Calculated properties

Task: estimate the r2SCAN meta-GGA result for Hf$_{4}$Ti$_{2}$C [R-3m, rhombohedral].
Answer: magnetic moment per atom 0.00 μB/atom